Relaxed structures from a DFT study of interstitial Zn at the Ga core of the 90° Shockley partial in GaSb (F-43m)

They can include metastable forms and reference structures, such as a clean host or a free molecule. Learned potentials proposed many of the starting structures, and made any amorphous part.

The defect in the dipole's cell (Ga288Sb288Zn, charge -2), relaxed in r2SCAN:
577
Lattice="21.2393 -21.3152 0.0118 23.7565 21.3152 -0.032 0 0 17.3492" pbc="T T T"
Sb 22.108 -18.212 0.012
Ga 24.579 -17.304 0.007
Sb 16.945 -14.671 0.005
Sb 24.479 -14.649 0.006
Ga 19.456 -13.77 0.01
Ga 26.945 -13.714 0.003
Sb 11.874 -11.123 0.016
Sb 19.432 -11.106 0.01
Sb 26.918 -11.073 0.001
Ga 21.942 -10.216 0.006
Sb 21.982 -7.556 0.009
Sb 29.432 -7.558 -0.005
Ga 16.976 -6.656 0.004
Ga 24.49 -6.659 0.005
Ga 31.924 -6.7 0.01
Ga 9.296 -6.618 0.021
Sb 31.992 -4.06 0.02
Sb 39.226 -4.121 -0.004
Sb 9.239 -3.958 0.02
Sb 17.102 -3.993 0.001
Sb 24.612 -4.002 0.009
Ga 4.141 -3.109 0.012
Ga 19.654 -3.122 0.006
Ga 27.119 -3.094 0.001
Sb 20.014 -0.474 0.001
Sb 27.402 -0.442 0.002
Ga 1.241 0.447 0.034
Ga 22.526 0.447 -0.009
Sb 38.297 2.998 -0.015
Sb 22.847 3.095 0.001
Sb 30.386 3.095 0.007
Sb 15.518 3.236 -0.004
Ga 32.99 3.92 0.043
Ga 25.37 4.004 0.005
Ga 17.999 4.051 -0.001
Sb 33.06 6.609 0.022
Sb 18.067 6.682 0
Sb 25.494 6.661 0
Ga 28.015 7.549 0.006
Ga 35.605 7.487 -0.013
Ga 20.552 7.559 -0.005
Sb 20.576 10.203 -0.004
Sb 28.056 10.21 -0.002
Ga 15.613 11.045 0.016
Ga 23.062 11.101 -0.01
Ga 30.574 11.096 0.009
Sb 15.589 13.674 0.047
Sb 23.026 13.755 -0.015
Sb 30.552 13.762 -0.005
Ga 18.06 14.565 -0.01
Ga 25.516 14.65 -0.015
Sb 25.408 17.306 -0.023
Ga 20.412 18.168 -0.021
Ga 34.481 -3.234 0.086
Sb 3.775 -0.453 0.09
Ga 8.616 0.467 0.058
Sb 34.907 -0.639 0.246
Ga 14.998 0.666 0.322
Ga 12.7 0.704 1.288
Sb 13.235 -3.86 1.993
Ga 10.541 -1.542 2.034
Sb 37.554 -0.59 1.992
Sb 11.874 3.161 2.029
Sb 30.63 -11.087 2.142
Ga 13.177 -6.546 2.107
Sb 31.063 -0.484 2.116
Ga 42.521 0.453 2.13
Ga 36.905 3.815 2.15
Ga 7.018 4.064 2.128
Ga 14.286 4.153 2.128
Sb 36.87 6.535 2.149
Ga 9.413 7.601 2.093
Sb 21.665 17.28 2.146
Ga 24.128 18.189 2.146
Sb 18.359 -18.212 2.166
Ga 20.848 -17.307 2.177
Sb 20.736 -14.652 2.174
Sb 28.185 -14.613 2.155
Ga 15.637 -13.818 2.177
Ga 23.229 -13.761 2.172
Sb 15.643 -11.125 2.17
Sb 23.195 -11.105 2.171
Ga 33.132 -10.269 2.155
Ga 10.623 -10.174 2.189
Ga 18.166 -10.222 2.182
Ga 25.685 -10.202 2.173
Sb 25.718 -7.552 2.172
Sb 33.128 -7.645 2.159
Sb 10.638 -7.475 2.178
Sb 18.21 -7.547 2.188
Ga 35.599 -6.766 2.238
Ga 20.738 -6.668 2.182
Ga 28.213 -6.667 2.162
Sb 5.424 -3.977 2.2
Sb 20.868 -4.005 2.19
Sb 28.312 -4.015 2.163
Ga 38.029 -3.177 2.15
Ga 7.947 -3.081 2.231
Ga 15.853 -3.071 2.164
Ga 23.395 -3.102 2.179
Ga 30.806 -3.137 2.173
Sb 16.428 -0.451 2.24
Sb 23.678 -0.448 2.192
Ga 18.916 0.436 2.205
Ga 5.059 0.471 2.237
Ga 26.201 0.469 2.169
Sb 34.261 2.961 2.218
Sb 4.58 3.113 2.167
Sb 19.147 3.091 2.172
Sb 26.604 3.111 2.178
Ga 21.642 3.992 2.175
Ga 29.168 3.989 2.19
Sb 21.761 6.647 2.166
Sb 29.275 6.658 2.178
Sb 14.35 6.762 2.163
Ga 31.825 7.512 2.204
Ga 16.849 7.557 2.169
Ga 24.259 7.555 2.169
Sb 16.858 10.185 2.178
Sb 24.302 10.213 2.164
Sb 31.861 10.204 2.177
Ga 19.336 11.078 2.167
Ga 26.805 11.111 2.166
Sb 19.3 13.718 2.166
Sb 26.784 13.772 2.16
Ga 21.769 14.63 2.155
Ga 29.289 14.675 2.164
Sb 23.789 20.847 2.153
Sb 35.587 -4.137 2.29
Ga 33.6 0.333 2.347
Sb 7.666 -0.376 2.407
Sb 12.72 -0.39 3.892
Ga 38.757 0.428 4.166
Ga 10.663 4.114 4.228
Sb 10.651 6.742 4.248
Sb 22.11 -18.208 4.347
Sb 16.963 -14.664 4.34
Sb 24.472 -14.655 4.343
Ga 19.471 -13.77 4.344
Ga 26.949 -13.762 4.338
Sb 19.444 -11.108 4.343
Sb 26.906 -11.117 4.336
Ga 14.392 -10.176 4.332
Ga 21.951 -10.22 4.342
Ga 29.389 -10.243 4.318
Sb 21.994 -7.561 4.342
Sb 29.389 -7.613 4.329
Sb 14.415 -7.481 4.307
Ga 31.888 -6.83 4.325
Ga 24.496 -6.657 4.34
Sb 31.896 -4.217 4.318
Sb 39.224 -4.065 4.332
Sb 24.622 -4.002 4.339
Ga 27.127 -3.103 4.332
Ga 12.135 -3.034 4.262
Sb 27.398 -0.45 4.33
Sb 41.311 -0.47 4.272
Ga 29.903 0.429 4.279
Ga 1.246 0.455 4.332
Sb 15.439 3.118 4.277
Sb 22.855 3.098 4.347
Sb 38.315 3.067 4.308
Sb 8.2 3.218 4.323
Ga 17.93 3.981 4.334
Ga 25.378 4.009 4.344
Ga 40.824 3.989 4.303
Sb 18.038 6.631 4.334
Sb 25.506 6.672 4.338
Ga 20.526 7.525 4.334
Ga 35.624 7.486 4.326
Ga 13.126 7.606 4.332
Ga 28.028 7.57 4.338
Sb 13.12 10.228 4.336
Sb 20.564 10.174 4.33
Sb 28.082 10.239 4.332
Ga 15.621 11.044 4.347
Ga 23.047 11.089 4.332
Ga 30.607 11.144 4.334
Sb 23.015 13.743 4.325
Sb 30.615 13.829 4.327
Ga 18.06 14.606 4.331
Ga 25.502 14.641 4.325
Sb 25.384 17.295 4.322
Ga 20.423 18.193 4.309
Ga 24.584 -17.304 4.352
Sb 11.88 -11.124 4.351
Ga 16.961 -6.622 4.359
Ga 9.39 -6.532 4.363
Sb 17.063 -3.949 4.375
Sb 9.417 -3.82 4.388
Ga 4.105 -3.116 4.357
Ga 19.633 -3.099 4.362
Sb 3.759 -0.457 4.351
Sb 19.976 -0.449 4.441
Ga 22.515 0.449 4.396
Ga 15.216 0.451 4.391
Sb 30.428 3.057 4.356
Ga 33.066 3.857 4.412
Sb 33.088 6.567 4.381
Sb 15.606 13.67 4.367
Ga 34.32 -3.286 4.467
Ga 8.791 0.648 4.685
Sb 33.846 -0.688 4.899
Ga 11.078 0.64 5.687
Sb 31.24 -0.645 6.283
Sb 37.737 -0.493 6.398
Sb 11.815 3.136 6.368
Ga 9.422 7.583 6.439
Sb 18.35 -18.213 6.516
Ga 20.843 -17.315 6.52
Sb 20.733 -14.657 6.518
Sb 28.183 -14.612 6.519
Ga 15.696 -13.762 6.51
Ga 23.227 -13.768 6.516
Sb 15.674 -11.089 6.497
Sb 23.191 -11.111 6.514
Sb 30.632 -11.096 6.485
Ga 10.628 -10.186 6.523
Ga 18.194 -10.209 6.512
Ga 25.681 -10.212 6.504
Ga 33.119 -10.237 6.516
Sb 25.71 -7.562 6.509
Sb 33.117 -7.612 6.522
Sb 10.64 -7.489 6.531
Sb 18.237 -7.545 6.509
Ga 35.611 -6.796 6.546
Ga 20.762 -6.665 6.513
Ga 28.205 -6.691 6.501
Ga 13.179 -6.579 6.503
Sb 5.425 -4.002 6.512
Sb 20.898 -4.007 6.513
Sb 28.285 -4.047 6.505
Sb 13.244 -3.885 6.529
Ga 30.782 -3.242 6.475
Ga 37.978 -3.16 6.481
Ga 7.921 -3.061 6.524
Ga 23.425 -3.103 6.515
Sb 23.769 -0.456 6.533
Ga 26.285 0.469 6.525
Ga 42.528 0.452 6.451
Sb 4.584 3.115 6.51
Sb 19.118 3.083 6.511
Sb 26.619 3.117 6.511
Ga 14.298 4.01 6.465
Ga 21.627 3.981 6.507
Ga 29.174 3.996 6.498
Ga 37.037 3.962 6.513
Ga 7.032 4.066 6.519
Sb 21.752 6.64 6.504
Sb 36.945 6.636 6.497
Sb 14.323 6.66 6.484
Sb 29.279 6.664 6.505
Ga 16.815 7.519 6.499
Ga 24.252 7.547 6.502
Ga 31.822 7.533 6.517
Sb 16.845 10.156 6.507
Sb 24.299 10.205 6.498
Sb 31.859 10.218 6.504
Ga 19.326 11.057 6.494
Ga 26.802 11.102 6.498
Sb 19.304 13.701 6.484
Sb 26.776 13.761 6.493
Ga 21.768 14.637 6.491
Ga 29.28 14.656 6.489
Sb 21.666 17.292 6.484
Ga 24.132 18.202 6.492
Sb 23.828 20.865 6.484
Sb 35.581 -4.172 6.586
Ga 15.834 -3.019 6.569
Sb 7.341 -0.441 6.612
Ga 18.678 0.442 6.599
Ga 4.861 0.453 6.555
Sb 34.516 3.034 6.587
Sb 16.077 -0.356 6.75
Ga 35.275 0.45 6.802
Sb 11.075 -0.42 8.2
Sb 39.22 -4.103 8.628
Ga 11.716 -3.012 8.571
Sb 27.595 -0.452 8.626
Sb 41.39 -0.474 8.64
Ga 30.204 0.443 8.607
Ga 38.886 0.396 8.592
Sb 30.479 3.096 8.64
Ga 10.68 4.09 8.556
Sb 10.642 6.718 8.605
Ga 13.124 7.572 8.649
Ga 18.063 14.575 8.643
Sb 22.107 -18.21 8.694
Ga 24.581 -17.309 8.689
Sb 16.964 -14.658 8.687
Sb 24.481 -14.651 8.685
Ga 19.471 -13.763 8.69
Ga 26.947 -13.714 8.675
Sb 11.885 -11.112 8.698
Sb 19.445 -11.099 8.687
Sb 26.92 -11.072 8.675
Ga 14.409 -10.211 8.674
Ga 21.954 -10.21 8.684
Ga 29.411 -10.194 8.652
Sb 29.437 -7.551 8.671
Sb 14.453 -7.532 8.65
Sb 21.997 -7.55 8.687
Ga 16.991 -6.656 8.682
Ga 24.507 -6.653 8.683
Ga 31.931 -6.688 8.691
Ga 9.311 -6.631 8.698
Sb 9.218 -3.964 8.707
Sb 17.125 -3.993 8.683
Sb 24.642 -3.993 8.686
Sb 31.986 -4.041 8.688
Ga 4.152 -3.104 8.698
Ga 19.676 -3.115 8.687
Ga 27.158 -3.09 8.682
Sb 20.027 -0.467 8.687
Ga 8.604 0.431 8.748
Ga 22.546 0.447 8.679
Ga 1.25 0.45 8.722
Sb 38.332 3.035 8.68
Sb 8.262 3.109 8.658
Sb 22.851 3.097 8.676
Sb 15.511 3.233 8.674
Ga 33.085 3.907 8.704
Ga 25.374 4.006 8.672
Ga 40.825 3.993 8.67
Ga 17.99 4.053 8.676
Sb 33.096 6.603 8.674
Sb 18.062 6.683 8.673
Sb 25.496 6.664 8.671
Ga 35.632 7.505 8.669
Ga 20.547 7.56 8.669
Ga 28.017 7.55 8.67
Sb 13.119 10.2 8.66
Sb 20.576 10.203 8.666
Sb 28.061 10.214 8.668
Ga 15.617 11.029 8.675
Ga 23.061 11.106 8.665
Ga 30.579 11.104 8.671
Sb 15.602 13.654 8.694
Sb 23.028 13.759 8.66
Sb 30.557 13.772 8.664
Ga 25.517 14.656 8.663
Sb 25.416 17.311 8.658
Ga 20.412 18.179 8.65
Ga 34.496 -3.269 8.809
Sb 3.787 -0.447 8.775
Ga 14.947 0.674 9.018
Sb 35.007 -0.681 9.207
Ga 12.659 0.659 10.011
Sb 37.599 -0.67 10.641
Sb 13.236 -3.868 10.686
Sb 11.87 3.151 10.694
Sb 28.184 -14.613 10.827
Sb 30.624 -11.081 10.819
Ga 33.119 -10.256 10.84
Ga 25.693 -10.194 10.849
Ga 28.231 -6.651 10.844
Ga 13.181 -6.56 10.777
Ga 38.013 -3.281 10.812
Ga 15.866 -3.055 10.824
Sb 23.763 -0.448 10.845
Ga 26.328 0.455 10.806
Ga 42.516 0.451 10.833
Sb 4.588 3.102 10.845
Sb 19.145 3.096 10.845
Sb 26.629 3.108 10.827
Ga 36.916 3.825 10.848
Ga 21.641 3.996 10.845
Ga 29.191 3.976 10.826
Ga 7.02 4.063 10.793
Ga 14.279 4.149 10.806
Sb 36.881 6.543 10.834
Sb 21.76 6.652 10.839
Sb 29.286 6.651 10.827
Sb 14.346 6.758 10.839
Ga 31.827 7.529 10.843
Ga 9.408 7.607 10.766
Ga 16.845 7.555 10.843
Ga 24.259 7.558 10.839
Sb 16.857 10.182 10.848
Sb 24.304 10.217 10.836
Sb 31.862 10.216 10.835
Ga 19.334 11.076 10.833
Ga 26.809 11.115 10.836
Sb 19.299 13.716 10.824
Sb 26.79 13.777 10.834
Ga 21.768 14.631 10.828
Ga 29.299 14.68 10.841
Sb 21.661 17.28 10.817
Ga 24.124 18.191 10.82
Sb 23.786 20.85 10.837
Sb 18.361 -18.214 10.868
Ga 20.85 -17.306 10.866
Sb 20.739 -14.651 10.858
Ga 15.646 -13.817 10.858
Ga 23.232 -13.758 10.852
Sb 15.652 -11.127 10.851
Sb 23.202 -11.102 10.85
Ga 10.627 -10.174 10.869
Ga 18.174 -10.221 10.858
Sb 33.113 -7.629 10.854
Sb 10.64 -7.473 10.863
Sb 18.222 -7.546 10.866
Sb 25.734 -7.542 10.851
Ga 35.613 -6.856 10.895
Ga 20.751 -6.664 10.857
Sb 5.462 -3.97 10.873
Sb 20.894 -4.001 10.865
Sb 28.348 -3.996 10.852
Ga 23.424 -3.096 10.854
Ga 30.852 -3.121 10.874
Ga 7.973 -3.032 10.924
Sb 31.203 -0.475 10.877
Sb 16.413 -0.436 10.917
Ga 18.904 0.44 10.878
Ga 5.088 0.458 10.926
Sb 34.268 3.026 10.93
Sb 35.597 -4.252 10.968
Sb 7.674 -0.365 11.079
Ga 33.695 0.421 11.207
Sb 12.676 -0.394 12.536
Ga 12.108 -2.999 12.923
Sb 15.434 3.099 12.947
Ga 10.662 4.127 12.884
Sb 10.649 6.751 12.917
Sb 22.12 -18.207 13.028
Ga 24.594 -17.3 13.026
Sb 16.941 -14.693 13.024
Sb 24.481 -14.648 13.019
Ga 19.453 -13.784 13.025
Ga 26.958 -13.744 13.01
Sb 11.881 -11.124 13.032
Sb 19.438 -11.119 13.021
Sb 26.923 -11.094 13.012
Ga 14.391 -10.178 13.006
Ga 21.948 -10.222 13.018
Ga 29.407 -10.202 12.997
Sb 21.998 -7.561 13.019
Sb 29.43 -7.56 13.013
Sb 14.416 -7.484 12.983
Ga 24.504 -6.653 13.017
Ga 31.923 -6.71 13.024
Ga 16.96 -6.622 13.029
Ga 9.395 -6.503 13.043
Sb 31.991 -4.072 13.042
Sb 39.237 -4.104 13
Sb 24.642 -3.997 13.02
Sb 17.067 -3.948 13.037
Ga 4.114 -3.119 13.026
Ga 19.635 -3.097 13.022
Ga 27.153 -3.091 13.021
Sb 3.763 -0.458 13.027
Sb 41.261 -0.483 12.952
Sb 27.464 -0.441 13.014
Ga 38.656 0.327 12.98
Ga 22.538 0.447 13.034
Ga 1.251 0.453 13.012
Ga 29.985 0.468 13.02
Sb 38.264 2.993 13.008
Sb 22.863 3.099 13.008
Sb 30.406 3.106 13.024
Sb 8.195 3.24 12.998
Ga 17.922 3.979 13.007
Ga 25.389 4.004 13.001
Ga 40.777 3.954 12.997
Sb 18.034 6.632 13.01
Sb 33.063 6.639 13.036
Sb 25.511 6.668 13.001
Ga 20.523 7.528 13.006
Ga 35.617 7.486 13.008
Ga 13.125 7.607 13.005
Ga 28.035 7.563 12.998
Sb 13.119 10.227 13.009
Sb 20.56 10.178 13.002
Sb 28.087 10.236 12.998
Ga 15.626 11.026 13.026
Ga 23.046 11.087 13.004
Ga 30.61 11.146 13.005
Sb 15.612 13.642 13.05
Sb 23.013 13.742 12.999
Sb 30.624 13.834 13.002
Ga 18.065 14.579 12.998
Ga 25.501 14.639 12.998
Sb 25.388 17.294 12.991
Ga 20.421 18.188 12.983
Sb 9.425 -3.792 13.052
Ga 34.461 -3.208 13.125
Sb 19.992 -0.449 13.094
Ga 15.153 0.429 13.063
Ga 32.995 3.966 13.078
Sb 34.984 -0.636 13.27
Ga 8.753 0.668 13.35
Ga 11.056 0.719 14.283
Sb 11.818 3.172 15.033
Ga 42.504 0.431 15.12
Ga 14.31 4.013 15.131
Ga 9.423 7.584 15.112
Sb 18.343 -18.229 15.19
Ga 20.836 -17.318 15.192
Sb 20.731 -14.659 15.193
Sb 28.182 -14.601 15.194
Ga 15.63 -13.823 15.185
Ga 23.226 -13.763 15.188
Sb 15.642 -11.13 15.172
Sb 23.196 -11.104 15.188
Sb 30.631 -11.095 15.158
Ga 10.624 -10.171 15.198
Ga 18.166 -10.232 15.185
Ga 25.688 -10.198 15.178
Ga 33.115 -10.237 15.185
Sb 18.219 -7.561 15.182
Sb 33.116 -7.615 15.194
Sb 10.644 -7.473 15.206
Sb 25.726 -7.544 15.186
Ga 35.611 -6.818 15.227
Ga 20.745 -6.675 15.183
Ga 28.223 -6.65 15.181
Ga 13.182 -6.539 15.161
Sb 5.426 -4.006 15.181
Sb 20.881 -4.015 15.181
Sb 28.336 -3.998 15.194
Sb 13.232 -3.86 15.178
Ga 38.035 -3.217 15.174
Ga 7.924 -3.07 15.205
Ga 23.409 -3.11 15.182
Ga 30.837 -3.115 15.202
Ga 15.81 -3.036 15.219
Sb 37.565 -0.629 15.18
Sb 23.744 -0.46 15.187
Sb 31.159 -0.473 15.197
Ga 4.866 0.453 15.23
Ga 26.249 0.473 15.171
Sb 34.238 2.977 15.234
Sb 4.587 3.115 15.185
Sb 19.122 3.082 15.179
Sb 26.602 3.118 15.182
Ga 36.878 3.797 15.187
Ga 21.633 3.98 15.174
Ga 29.15 4.013 15.186
Ga 7.027 4.081 15.193
Sb 36.869 6.524 15.173
Sb 21.755 6.64 15.174
Sb 14.329 6.66 15.155
Sb 29.269 6.676 15.181
Ga 16.819 7.524 15.179
Ga 24.259 7.541 15.171
Ga 31.808 7.552 15.202
Sb 16.845 10.162 15.197
Sb 24.3 10.2 15.17
Sb 31.855 10.231 15.185
Ga 19.328 11.058 15.172
Ga 26.805 11.094 15.169
Sb 19.299 13.7 15.168
Sb 26.776 13.755 15.164
Ga 21.764 14.633 15.166
Ga 29.281 14.65 15.165
Sb 21.662 17.286 15.156
Ga 24.127 18.198 15.16
Sb 23.813 20.86 15.153
Sb 35.616 -4.212 15.262
Sb 7.345 -0.445 15.289
Ga 18.682 0.439 15.255
Sb 16.085 -0.371 15.397
Ga 33.717 0.323 15.361
Sb 11.098 -0.388 16.809
Zn 11.738 -3.038 17.197
Ga 10.683 4.094 17.234
Ga 14.394 -10.207 17.342
Ga 29.409 -10.2 17.327
Sb 14.437 -7.524 17.316
Sb 41.364 -0.491 17.306
Ga 38.85 0.364 17.278
Ga 29.915 0.464 17.305
Sb 8.257 3.133 17.335
Ga 40.789 3.98 17.324
Sb 10.646 6.721 17.279
Ga 13.129 7.568 17.318
Sb 13.124 10.194 17.324
